Calculated properties

[RPBE] Cu diffusion along the symmetrical [11̄0] tilt boundary (Σ = 3, (111) boundary plane) in face-centred cubic Ir (remark: the same calculation in r2SCAN missed its lab check): segregation energy from its most stable site in bulk Ir (negative if bound) = -0.20 eV